Simulation summary

clean copper (111) surface, ordered monolayer of the alcohol C18H38O (R-OH → RO* + ½ H2, R = octadecyl) by BEEF-vdW on rev-vdW-DF2 geometries (remark: not checked against measurements; a small difference, which magnifies errors) => grafting energy per additional molecule between grafting densities of 3.64 and 4.55 nm⁻² (negative = favourable) -0.2 eV, grafting energy per additional molecule between grafting densities of 4.55 and 5.21 nm⁻² (negative = favourable) 1.5 eV
clean monoclinic HfO2(-111), ordered monolayer of the carboxylic acid C12H24O2 (R-COOH → RCOO* + H*, R = undecyl, H* on a surface anion) by rev-vdW-DF2 (remark: not checked against measurements; a small difference, which magnifies errors) => grafting energy per additional molecule between grafting densities of 2.29 and 4.58 nm⁻² (negative = favourable) -2.4 eV
clean ruthenium (0001) surface, ordered monolayer of the alkyne C14H26 (R-C≡CH → RCC* + ½ H2, R = dodecyl) by r2SCAN+rVV10 on rev-vdW-DF2 geometries (remark: not checked against measurements; a small difference, which magnifies errors) => grafting energy per additional molecule between grafting densities of 3.97 and 4.54 nm⁻² (negative = favourable) -2.6 eV, grafting energy per additional molecule between grafting densities of 4.54 and 5.29 nm⁻² (negative = favourable) -3.1 eV
amorphous Al2O3 with 7.2 OH per nm², inhibitor layer of hexamethyldisilazane (bound by SiMe3(NHSiMe3) + H* → SiC3H9* + SiC3H11N), 1.11 nm² cell by r2SCAN+rVV10 (remark: this method missed its lab check on layers' densities and losses; one patch of a glass that a learned potential made; the slab has a lower form; this layer may not form) => reaction energy per additional molecule on increasing the coverage from 0 to 0.9 nm⁻² -0.91 eV, reaction energy per additional molecule on increasing the coverage from 0.9 to 1.8 nm⁻² -0.96 eV, reaction energy per additional molecule on increasing the coverage from 1.8 to 2.7 nm⁻² -0.78 eV, reaction energy per additional molecule on increasing the coverage from 2.7 to 3.6 nm⁻² -0.14 eV
bare Cu2O(111), ordered monolayer of the alcohol C8H18O (R-OH → RO* + H*, R = octyl, H* on a surface anion) by rev-vdW-DF2 (remark: not checked against measurements; a non-stoichiometric surface may be more stable; a small difference, which magnifies errors; at one density or more, not every molecule is bonded to the surface; at one density or more, protons moved, so the layer isn't quite the equation's product; at one density or more, includes a rearrangement of the surface) => grafting energy per additional molecule between grafting densities of 3.23 and 4.84 nm⁻² (negative = favourable) -1.4 eV
clean molybdenum (110) surface, ordered monolayer of the phosphonic acid C4H11O3P (R-PO(OH)2 → RPO3* + H2, R = butyl) by r2SCAN+rVV10 on rev-vdW-DF2 geometries (remark: not checked against measurements; a small difference, which magnifies errors) => grafting energy per additional molecule between grafting densities of 3.58 and 4.09 nm⁻² (negative = favourable) -3.0 eV, grafting energy per additional molecule between grafting densities of 4.09 and 4.77 nm⁻² (negative = favourable) -3.0 eV
clean monoclinic WO3(001), ordered monolayer of the thiol C6H5F9S (R-SH → RS* + H*, R = 1H,1H,2H,2H-perfluorohexyl, H* on a surface anion) by rev-vdW-DF2 (remark: not checked against measurements; a small difference, which magnifies errors; at one density or more, protons moved, so the layer isn't quite the equation's product) => grafting energy per additional molecule between grafting densities of 1.84 and 3.69 nm⁻² (negative = favourable) -1.4 eV
α-quartz SiO2(0001) with a surface concentration of geminal silanols of 9.7 × 10¹⁴ cm⁻², ordered monolayer of the aminosilane C16H21NSi (O-H* + R-SiMe2(NMe2) → O-SiMe2R* + HNMe2, R = biphenyl-4-yl) by BEEF-vdW on rev-vdW-DF2 geometries (remark: not checked against measurements; a small difference, which magnifies errors; at one density or more, includes a rearrangement of the surface) => grafting energy per additional molecule between grafting densities of 1.95 and 2.44 nm⁻² (negative = favourable) 0.1 eV, grafting energy per additional molecule between grafting densities of 2.44 and 3.25 nm⁻² (negative = favourable) 2.1 eV